Relaxed structures from a DFT study of S on Ge's site at the Lomer edge dislocation in Ge (Fd-3m)

They can include metastable forms and reference structures, such as a clean host or a free molecule. Learned potentials proposed many of the starting structures, and made any amorphous part.

The defect in the dipole's cell (Ge559S), relaxed in r2SCAN:
560
Lattice="19.962 -20.1924 -2.0262 19.9653 20.1924 1.9898 0 0 16.0607" pbc="T T T"
Ge 20.042 -18.034 -0.019
Ge 18.161 -16.551 -0.019
Ge 22.148 -16.589 -0.022
Ge 20.489 -12.267 -0.019
Ge 24.501 -12.267 -0.024
Ge 16.589 -12.207 -0.015
Ge 12.654 -12.095 -0.014
Ge 10.645 -10.765 -0.01
Ge 14.658 -10.768 -0.015
Ge 18.562 -10.785 -0.016
Ge 22.5 -10.815 -0.023
Ge 26.57 -10.843 -0.026
Ge 8.652 -6.771 -0.008
Ge 12.646 -6.772 -0.012
Ge 16.525 -6.604 -0.014
Ge 20.411 -6.471 -0.02
Ge 24.45 -6.436 -0.024
Ge 28.584 -6.302 -0.027
Ge 32.678 -6.323 -0.03
Ge 10.649 -5.474 -0.01
Ge 6.788 -5.263 -0.008
Ge 14.511 -5.264 -0.012
Ge 18.362 -5.051 -0.017
Ge 22.359 -5.013 -0.021
Ge 34.829 -4.959 -0.032
Ge 26.427 -4.943 -0.025
Ge 30.652 -4.786 -0.028
Ge 9.4 -1.31 -0.01
Ge 11.892 -1.312 -0.01
Ge 5.638 -0.819 -0.004
Ge 15.644 -0.817 -0.015
Ge 27.769 -0.756 -0.026
Ge 1.607 -0.743 -0.003
Ge 19.662 -0.732 -0.018
Ge 37.494 -0.692 -0.036
Ge 23.683 -0.571 -0.021
Ge 33.386 -0.563 -0.033
Ge 28.411 -2.04 1.945
Ge 28.815 2.518 1.929
Ge 26.841 3.881 1.945
Ge 19.683 -19.442 1.989
Ge 22.332 -15.154 1.986
Ge 18.351 -15.132 1.989
Ge 20.39 -13.696 1.987
Ge 24.422 -13.734 1.983
Ge 16.514 -13.581 1.991
Ge 10.647 -9.429 1.998
Ge 14.663 -9.426 1.993
Ge 18.568 -9.387 1.991
Ge 22.507 -9.359 1.983
Ge 26.578 -9.337 1.981
Ge 30.616 -9.337 1.98
Ge 8.636 -8.102 1.999
Ge 12.659 -8.103 1.996
Ge 16.589 -7.978 1.992
Ge 20.499 -7.904 1.986
Ge 24.51 -7.91 1.98
Ge 28.595 -7.825 1.979
Ge 10.651 -4.173 1.998
Ge 6.876 -3.902 2
Ge 14.427 -3.903 1.996
Ge 18.185 -3.631 1.988
Ge 22.214 -3.531 1.951
Ge 26.369 -3.486 1.992
Ge 34.971 -3.497 1.976
Ge 30.691 -3.301 2.023
Ge 8.878 -2.598 1.998
Ge 12.423 -2.598 1.997
Ge 5.198 -2.217 2.003
Ge 16.103 -2.214 1.992
Ge 20.063 -2.138 1.984
Ge 37.159 -2.112 1.972
Ge 24.174 -2.047 1.974
Ge 33.004 -1.984 1.978
Ge 8.271 1.973 2.001
Ge 13.001 1.974 1.995
Ge 4.102 2.115 2.005
Ge 17.155 2.122 1.994
Ge 21.141 2.185 2.004
Ge 36.051 2.219 1.971
Ge 32.365 2.59 1.965
Ge 10.635 3.243 1.998
Ge 6.299 3.499 2.001
Ge 14.965 3.503 1.996
Ge 19.052 3.627 1.995
Ge 22.944 3.751 2.014
Ge 34.368 3.9 1.974
Ge 30.563 4.135 1.964
Ge 8.62 7.83 1.999
Ge 12.669 7.828 1.997
Ge 16.748 7.927 1.995
Ge 20.749 7.949 1.995
Ge 24.665 7.991 1.986
Ge 28.596 8.104 1.982
Ge 10.647 9.336 1.998
Ge 14.682 9.345 1.996
Ge 18.742 9.389 1.994
Ge 22.692 9.41 1.986
Ge 26.594 9.43 1.983
Ge 24.742 13.587 1.984
Ge 16.837 13.742 1.994
Ge 20.867 13.705 1.989
Ge 22.906 15.138 1.987
Ge 18.927 15.162 1.99
Ge 24.99 2.376 2.059
Ge 27.887 -0.607 3.935
Ge 25.615 0.799 3.948
Ge 20.047 -18.033 3.997
Ge 22.151 -16.588 3.994
Ge 18.168 -16.548 3.997
Ge 20.489 -12.266 3.995
Ge 24.5 -12.266 3.99
Ge 16.588 -12.208 3.999
Ge 12.652 -12.1 3.996
Ge 14.656 -10.771 3.998
Ge 18.561 -10.786 3.997
Ge 22.499 -10.814 3.991
Ge 26.569 -10.843 3.988
Ge 8.653 -6.773 4.007
Ge 12.646 -6.774 4.004
Ge 16.525 -6.606 4
Ge 20.42 -6.458 3.981
Ge 24.442 -6.442 3.988
Ge 28.581 -6.315 3.993
Ge 32.69 -6.342 4.004
Ge 10.649 -5.474 4.005
Ge 6.789 -5.264 4.007
Ge 14.511 -5.265 4.003
Ge 18.362 -5.05 3.996
Ge 22.368 -4.989 3.971
Ge 26.42 -4.96 3.989
Ge 34.828 -4.959 3.984
Ge 30.659 -4.825 4.005
Ge 9.401 -1.309 4.005
Ge 11.892 -1.311 4.005
Ge 5.638 -0.819 4.011
Ge 15.649 -0.819 3.999
Ge 1.606 -0.743 4.013
Ge 19.681 -0.738 3.995
Ge 23.722 -0.686 3.998
Ge 37.494 -0.69 3.979
Ge 33.389 -0.556 3.982
Ge 7.866 0.557 4.009
Ge 13.42 0.559 4.001
Ge 3.761 0.697 4.012
Ge 17.521 0.702 3.997
Ge 21.559 0.763 3.996
Ge 35.615 0.823 3.981
Ge 29.357 1.306 3.984
Ge 31.851 1.311 3.981
Ge 10.64 4.779 4.006
Ge 6.433 4.961 4.009
Ge 14.845 4.963 4.004
Ge 18.9 5.052 4.006
Ge 22.855 5.117 4.035
Ge 26.736 5.243 3.973
Ge 34.468 5.263 3.981
Ge 30.596 5.448 3.971
Ge 8.589 6.312 4.007
Ge 12.689 6.311 4.005
Ge 16.813 6.464 4.004
Ge 20.822 6.534 4.012
Ge 24.735 6.612 3.987
Ge 28.604 6.757 3.979
Ge 32.592 6.757 3.977
Ge 14.692 10.845 4.004
Ge 18.754 10.834 4.003
Ge 22.698 10.802 3.995
Ge 26.596 10.769 3.991
Ge 24.673 12.217 3.992
Ge 16.755 12.279 4.003
Ge 20.768 12.279 3.997
Ge 12.684 12.356 4.006
Ge 19.112 16.595 3.998
Ge 23.091 16.555 3.995
Ge 21.214 18.04 3.995
Ge 19.684 -19.441 6.004
Ge 22.333 -15.153 6.002
Ge 18.355 -15.129 6.005
Ge 20.393 -13.693 6.003
Ge 24.423 -13.733 5.998
Ge 16.519 -13.576 6.01
Ge 10.643 -9.439 6.012
Ge 14.66 -9.432 6.008
Ge 18.57 -9.383 6.001
Ge 22.503 -9.361 5.999
Ge 26.573 -9.34 5.997
Ge 30.615 -9.339 5.997
Ge 8.637 -8.105 6.014
Ge 12.655 -8.11 6.01
Ge 16.586 -7.98 6.007
Ge 20.501 -7.896 5.994
Ge 24.504 -7.912 5.997
Ge 28.59 -7.83 5.998
Ge 10.648 -4.173 6.013
Ge 6.874 -3.902 6.014
Ge 14.423 -3.903 6.011
Ge 18.175 -3.634 6.004
Ge 22.164 -3.586 6
Ge 26.283 -3.499 5.995
Ge 34.955 -3.494 5.99
Ge 30.626 -3.257 5.99
Ge 8.876 -2.597 6.013
Ge 12.42 -2.599 6.012
Ge 5.196 -2.217 6.018
Ge 16.098 -2.215 6.007
Ge 20.052 -2.147 6.003
Ge 24.085 -2.106 6.005
Ge 37.151 -2.108 5.986
Ge 28.248 -1.975 5.985
Ge 32.982 -1.973 5.99
Ge 8.273 1.973 6.016
Ge 13.011 1.973 6.009
Ge 4.105 2.115 6.02
Ge 17.18 2.117 6.006
Ge 21.199 2.165 6.005
Ge 25.161 2.228 5.973
Ge 36.061 2.221 5.988
Ge 28.835 2.59 5.994
Ge 32.382 2.596 5.99
Ge 10.64 3.242 6.013
Ge 6.301 3.499 6.016
Ge 14.981 3.499 6.01
Ge 19.093 3.608 6.005
Ge 23.076 3.648 6.001
Ge 26.84 3.905 5.995
Ge 34.383 3.906 5.992
Ge 30.606 4.167 5.992
Ge 8.62 7.83 6.014
Ge 12.67 7.828 6.013
Ge 16.75 7.927 6.012
Ge 20.753 7.945 6.018
Ge 24.672 7.984 5.997
Ge 28.593 8.091 5.99
Ge 10.646 9.336 6.014
Ge 14.683 9.345 6.013
Ge 18.744 9.387 6.014
Ge 22.697 9.404 6
Ge 26.597 9.427 5.997
Ge 30.606 9.419 5.99
Ge 24.743 13.587 5.999
Ge 16.836 13.745 6.01
Ge 20.868 13.705 6.005
Ge 22.906 15.138 6.002
Ge 18.927 15.162 6.005
Ge 20.047 -18.033 8.012
Ge 22.151 -16.587 8.009
Ge 18.169 -16.548 8.012
Ge 20.489 -12.265 8.012
Ge 24.499 -12.266 8.006
Ge 16.593 -12.201 8.017
Ge 12.653 -12.099 8.025
Ge 14.657 -10.77 8.02
Ge 18.567 -10.775 8.015
Ge 22.498 -10.813 8.008
Ge 26.568 -10.844 8.004
Ge 8.651 -6.773 8.021
Ge 12.643 -6.775 8.016
Ge 16.521 -6.607 8.015
Ge 20.4 -6.48 8.011
Ge 24.432 -6.447 8.006
Ge 28.565 -6.309 8.003
Ge 32.669 -6.316 8
Ge 10.647 -5.474 8.02
Ge 6.788 -5.263 8.022
Ge 14.508 -5.266 8.017
Ge 18.356 -5.052 8.012
Ge 22.342 -5.023 8.01
Ge 26.405 -4.955 8.005
Ge 34.82 -4.954 7.998
Ge 30.618 -4.781 8.001
Ge 9.401 -1.309 8.021
Ge 11.893 -1.311 8.02
Ge 5.638 -0.819 8.026
Ge 15.652 -0.818 8.014
Ge 1.606 -0.743 8.028
Ge 19.686 -0.741 8.013
Ge 23.731 -0.686 8.009
Ge 37.495 -0.69 7.994
Ge 27.842 -0.569 8.005
Ge 33.39 -0.557 7.998
Ge 7.866 0.557 8.024
Ge 13.423 0.558 8.017
Ge 3.762 0.697 8.027
Ge 17.527 0.699 8.013
Ge 21.57 0.753 8.009
Ge 25.611 0.822 8.008
Ge 35.617 0.824 7.996
Ge 29.365 1.306 8.002
Ge 31.859 1.312 8.001
Ge 10.643 4.777 8.02
Ge 6.434 4.961 8.024
Ge 14.853 4.96 8.017
Ge 18.917 5.041 8.011
Ge 22.902 5.065 8.009
Ge 26.746 5.267 8.004
Ge 34.474 5.268 8.001
Ge 30.61 5.468 8.002
Ge 8.591 6.311 8.021
Ge 12.694 6.308 8.018
Ge 16.826 6.454 8.014
Ge 20.857 6.499 8.011
Ge 24.738 6.614 8.006
Ge 28.614 6.769 8.004
Ge 32.605 6.77 8
Ge 14.695 10.838 8.026
Ge 18.751 10.841 8.015
Ge 22.702 10.798 8.008
Ge 26.599 10.766 8.006
Ge 24.675 12.215 8.006
Ge 12.689 12.346 8.03
Ge 16.752 12.282 8.017
Ge 20.771 12.277 8.011
Ge 19.105 16.597 8.013
Ge 23.088 16.556 8.01
Ge 21.21 18.041 8.01
Ge 19.683 -19.442 10.019
Ge 22.331 -15.153 10.017
Ge 18.351 -15.131 10.022
Ge 20.39 -13.694 10.019
Ge 24.421 -13.733 10.014
Ge 16.516 -13.577 10.024
Ge 10.647 -9.429 10.027
Ge 14.664 -9.425 10.026
Ge 18.571 -9.381 10.028
Ge 22.504 -9.36 10.017
Ge 26.574 -9.34 10.012
Ge 30.616 -9.339 10.006
Ge 8.636 -8.102 10.03
Ge 12.66 -8.103 10.026
Ge 16.589 -7.976 10.025
Ge 20.502 -7.895 10.029
Ge 24.504 -7.911 10.016
Ge 28.591 -7.83 10.008
Ge 10.648 -4.173 10.027
Ge 6.874 -3.902 10.029
Ge 14.423 -3.904 10.025
Ge 18.175 -3.634 10.021
Ge 22.164 -3.587 10.019
Ge 26.283 -3.499 10.015
Ge 34.955 -3.494 10.006
Ge 30.626 -3.257 10.013
Ge 8.876 -2.597 10.028
Ge 12.42 -2.599 10.027
Ge 5.196 -2.217 10.033
Ge 16.098 -2.216 10.022
Ge 20.052 -2.147 10.021
Ge 24.085 -2.106 10.014
Ge 37.151 -2.109 10.002
Ge 28.249 -1.975 10.024
Ge 32.982 -1.973 10.007
Ge 8.273 1.973 10.031
Ge 13.011 1.973 10.024
Ge 4.104 2.115 10.035
Ge 17.18 2.117 10.02
Ge 21.199 2.166 10.013
Ge 25.161 2.227 10.042
Ge 36.062 2.221 10.005
Ge 28.835 2.589 10.011
Ge 32.382 2.596 10.013
Ge 10.64 3.242 10.028
Ge 6.301 3.499 10.031
Ge 14.98 3.498 10.024
Ge 19.092 3.609 10.019
Ge 23.077 3.648 10.019
Ge 26.84 3.905 10.013
Ge 34.383 3.905 10.009
Ge 30.606 4.166 10.012
Ge 8.619 7.829 10.029
Ge 12.672 7.825 10.025
Ge 16.756 7.918 10.02
Ge 20.754 7.945 10.004
Ge 24.673 7.983 10.015
Ge 28.594 8.091 10.019
Ge 10.647 9.332 10.027
Ge 14.692 9.332 10.023
Ge 18.746 9.386 10.014
Ge 22.698 9.403 10.015
Ge 26.598 9.427 10.014
Ge 30.607 9.419 10.014
Ge 24.741 13.587 10.013
Ge 16.831 13.746 10.023
Ge 20.865 13.706 10.018
Ge 22.904 15.138 10.016
Ge 18.923 15.163 10.019
Ge 20.042 -18.034 12.027
Ge 18.161 -16.55 12.028
Ge 22.147 -16.588 12.024
Ge 20.489 -12.266 12.028
Ge 24.5 -12.266 12.022
Ge 16.588 -12.207 12.032
Ge 12.654 -12.095 12.035
Ge 10.645 -10.765 12.034
Ge 14.658 -10.768 12.033
Ge 18.562 -10.785 12.031
Ge 22.499 -10.813 12.025
Ge 26.569 -10.843 12.021
Ge 8.652 -6.772 12.037
Ge 12.647 -6.771 12.034
Ge 16.526 -6.604 12.033
Ge 20.42 -6.457 12.041
Ge 24.442 -6.442 12.025
Ge 28.581 -6.316 12.013
Ge 32.691 -6.343 11.997
Ge 10.649 -5.474 12.035
Ge 6.789 -5.263 12.037
Ge 14.512 -5.264 12.034
Ge 18.363 -5.049 12.031
Ge 22.369 -4.989 12.048
Ge 26.421 -4.96 12.021
Ge 34.829 -4.961 12.01
Ge 30.66 -4.825 11.997
Ge 9.401 -1.31 12.036
Ge 11.892 -1.311 12.035
Ge 5.638 -0.819 12.041
Ge 15.649 -0.819 12.03
Ge 1.606 -0.743 12.043
Ge 19.681 -0.739 12.03
Ge 23.721 -0.686 12.02
Ge 37.494 -0.691 12.009
Ge 33.389 -0.556 12.015
Ge 7.866 0.556 12.039
Ge 13.42 0.559 12.032
Ge 3.761 0.696 12.042
Ge 17.521 0.702 12.028
Ge 21.558 0.763 12.023
Ge 35.615 0.822 12.011
Ge 29.358 1.306 12.021
Ge 31.852 1.311 12.023
Ge 10.64 4.778 12.035
Ge 6.432 4.961 12.039
Ge 14.846 4.962 12.03
Ge 18.902 5.049 12.02
Ge 22.856 5.117 11.984
Ge 26.737 5.242 12.036
Ge 34.47 5.266 12.018
Ge 30.596 5.448 12.033
Ge 8.589 6.311 12.037
Ge 12.69 6.31 12.033
Ge 16.816 6.46 12.029
Ge 20.823 6.533 12.011
Ge 24.736 6.611 12.025
Ge 28.604 6.757 12.03
Ge 32.592 6.758 12.023
Ge 14.696 10.836 12.023
Ge 18.755 10.833 12.024
Ge 22.698 10.802 12.02
Ge 26.596 10.769 12.02
Ge 24.673 12.217 12.02
Ge 12.69 12.345 12.022
Ge 16.755 12.277 12.027
Ge 20.768 12.279 12.024
Ge 19.106 16.596 12.028
Ge 23.088 16.555 12.025
Ge 21.21 18.041 12.025
Ge 27.888 -0.609 12.076
Ge 25.616 0.797 12.066
Ge 19.682 -19.444 14.034
Ge 22.331 -15.154 14.032
Ge 18.351 -15.132 14.035
Ge 20.39 -13.696 14.033
Ge 24.421 -13.734 14.029
Ge 16.515 -13.58 14.039
Ge 10.646 -9.429 14.043
Ge 14.663 -9.426 14.04
Ge 18.568 -9.387 14.038
Ge 22.507 -9.359 14.033
Ge 26.578 -9.337 14.028
Ge 30.616 -9.337 14.024
Ge 8.635 -8.102 14.045
Ge 12.659 -8.103 14.041
Ge 16.589 -7.977 14.039
Ge 20.498 -7.904 14.037
Ge 24.51 -7.91 14.032
Ge 28.595 -7.825 14.027
Ge 10.651 -4.172 14.043
Ge 6.875 -3.902 14.045
Ge 14.428 -3.901 14.041
Ge 18.186 -3.63 14.037
Ge 26.37 -3.486 14.018
Ge 34.972 -3.5 14.019
Ge 30.693 -3.303 13.98
Ge 8.878 -2.598 14.043
Ge 12.423 -2.598 14.043
Ge 5.198 -2.217 14.048
Ge 16.104 -2.213 14.039
Ge 20.063 -2.137 14.041
Ge 37.159 -2.112 14.016
Ge 24.174 -2.046 14.044
Ge 33.005 -1.986 14.017
Ge 8.271 1.973 14.046
Ge 13.002 1.973 14.039
Ge 17.156 2.121 14.032
Ge 21.143 2.184 14.016
Ge 36.051 2.219 14.021
Ge 24.991 2.375 13.955
Ge 32.367 2.591 14.038
Ge 10.635 3.242 14.043
Ge 6.299 3.498 14.046
Ge 14.965 3.502 14.039
Ge 19.054 3.624 14.031
Ge 22.945 3.75 14.005
Ge 34.37 3.902 14.024
Ge 30.565 4.135 14.04
Ge 8.619 7.83 14.044
Ge 12.669 7.828 14.04
Ge 16.748 7.927 14.036
Ge 20.749 7.948 14.026
Ge 24.665 7.991 14.026
Ge 28.596 8.104 14.026
Ge 10.646 9.336 14.042
Ge 14.682 9.345 14.038
Ge 18.741 9.388 14.033
Ge 22.692 9.409 14.028
Ge 26.594 9.43 14.028
Ge 24.742 13.587 14.028
Ge 16.838 13.741 14.035
Ge 20.867 13.705 14.033
Ge 22.905 15.138 14.032
Ge 18.927 15.161 14.034
Ge 22.214 -3.53 14.067
Ge 28.413 -2.041 14.066
Ge 4.102 2.115 14.05
Ge 28.816 2.518 14.075
Ge 26.842 3.88 14.063
Ge 13.416 0.56 16.047
Ge 17.508 0.711 16.044
Ge 21.502 0.81 16.041
Ge 35.611 0.816 16.026
Ge 29.322 1.123 16.033
S 25.194 1.234 16.039
Ge 31.828 1.285 16.031
Ge 14.842 4.963 16.047
Ge 18.896 5.054 16.042
Ge 22.85 5.126 16.039
Ge 26.739 5.284 16.034
Ge 34.469 5.265 16.03
Ge 30.599 5.459 16.032
Ge 12.687 6.312 16.049
Ge 16.81 6.465 16.046
Ge 20.818 6.538 16.042
Ge 24.726 6.626 16.036
Ge 28.615 6.777 16.034
Ge 32.597 6.763 16.03
Ge 14.691 10.844 16.047
Ge 18.753 10.835 16.044
Ge 22.697 10.801 16.038
Ge 26.595 10.77 16.036
Ge 24.672 12.217 16.037
Ge 16.754 12.279 16.045
Ge 20.768 12.279 16.041
Ge 12.684 12.356 16.048
Ge 19.112 16.595 16.043
Ge 23.091 16.555 16.04
Ge 21.213 18.04 16.04
Ge 7.866 0.556 16.054
Ge 3.761 0.696 16.058
Ge 10.639 4.778 16.05
Ge 6.432 4.961 16.054
Ge 8.588 6.312 16.052
